DFT results

I41/amd Sn(110) on Pnma BaH2(100)
functional: r2SCAN+rVV10 with HSE06 band edges
remark: this method failed a lab check: a barrier's change between two metals on one substrate
electron barrier: 2.10 eV
hole barrier: 1.78 eV

amorphous AlPO4 on GaN
functional: r2SCAN with hybrid band edges
remark: a learned potential made the glass; this method failed a lab check: barrier for electrons
electron barrier: 4.08 eV

B1 MgO(100) covered by L12-ordered CuAu3(100)
functional: r2SCAN+rVV10 with HSE06 band edges
remark: this method failed a lab check: a barrier's change between two metals on one substrate
electron barrier: 3.64 eV
hole barrier: 3.05 eV

V(110) contact to 1L ZrSe2
functional: r2SCAN+rVV10 with HSE06 band edges
remark: the sheet didn't stay whole; this method failed a lab check: a barrier's change between two contacts, against spectra
electron barrier: 0.339 eV
hole barrier: 0.703 eV

Im-3m Fe(100) on F-43m HfPdSn(100)
functional: r2SCAN+rVV10 with HSE06 band edges
remark: this method failed a lab check: a barrier's change between two metals on one substrate
electron barrier: 0.320 eV
hole barrier: 0.261 eV

I4/mcm CuAl2(101) on P63mc CdS(11-20), fit 3
functional: r2SCAN+rVV10 with HSE06 band edges
remark: this method failed a lab check: a barrier's change between two metals on one substrate
electron barrier: 0.164 eV
hole barrier: 2.03 eV

MoSi2/CdS(0001) contact
functional: r2SCAN with HSE06 band edges
remark: this method failed a lab check: a barrier's change between two contacts on one III–V crystal; this method failed a lab check: a barrier's change between two nitrides or other such compounds on Si or Ge
electron barrier: -0.331 eV
hole barrier: 2.49 eV

P21/c MoO2(100) on Pca21 HfO2(210), fit 2
functional: r2SCAN+rVV10 with HSE06 band edges
remark: this method failed a lab check: a barrier's change between two metals on one substrate
electron barrier: 2.71 eV
hole barrier: 3.33 eV

rhombohedral perovskite PrAlO3(10-14) covered by ε-Cu15Si4(110)
functional: r2SCAN+rVV10 with HSE06 band edges
remark: this method failed a lab check: a barrier's change between two metals on one substrate; 4f levels left out
electron barrier: 1.53 eV
hole barrier: 3.91 eV

monoclinic Cu2SiS3(010) covered by tetragonal WSi2(001)
functional: r2SCAN+rVV10 with HSE06 band edges
remark: this method failed a lab check: a barrier's change between two metals on one substrate
electron barrier: 1.53 eV
hole barrier: 0.976 eV

P42/mnm TaO2(110) on Fm-3m PbF2(111)
functional: r2SCAN+rVV10 with HSE06 band edges
remark: this method failed a lab check: a barrier's change between two metals on one substrate
electron barrier: 0.984 eV
hole barrier: 4.44 eV

Fm-3m PrH2(110) on Pmc21 AlGaN2(100) [wurtzite (11-20)], fit 2
functional: r2SCAN+rVV10 with HSE06 band edges
remark: this method failed a lab check: a barrier's change between two metals on one substrate; 4f levels left out
electron barrier: 1.70 eV
hole barrier: 2.69 eV

InSe(0001) [P6_3/mmc] covered by cubic NiAl(111)
functional: r2SCAN+rVV10 with HSE06 band edges
remark: this method failed a lab check: a barrier's change between two metals on one substrate
electron barrier: -0.183 eV
hole barrier: 1.30 eV

tetragonal Ca3BN3(110) covered by cubic Ca(100)
functional: r2SCAN+rVV10 with HSE06 band edges
remark: this method failed a lab check: a barrier's change between two metals on one substrate
electron barrier: -0.166 eV
hole barrier: 1.46 eV

I4/mmm In(101) on I4/mmm Bi2O2Se(112)
functional: r2SCAN+rVV10 with HSE06 band edges
remark: this method failed a lab check: a barrier's change between two metals on one substrate
electron barrier: -0.567 eV
hole barrier: 1.51 eV

Cmcm ScGe2(010) on R-3m MgCN2(11-20), fit 3
functional: r2SCAN+rVV10 with HSE06 band edges
remark: this method failed a lab check: a barrier's change between two metals on one substrate
electron barrier: 1.19 eV
hole barrier: 3.83 eV